| Formula | Case | Functional | Remark | F 1s CLS (ref. F bonded to S in SF₄ gas, heavy-neighbour distance 1.66 Å) [eV] |
|---|---|---|---|---|
| amorphous HfO₂ with a surface OH density of 6.7 nm⁻² | F atom (bonded to S; F-S 1.66 Å) of intact adsorbed SF4, coverage 0.84 per nm² | PBEsol ΔSCF on r2SCAN+rVV10 geometries | not checked against measurements; one small patch, and a learned potential made the glass | -1.39 |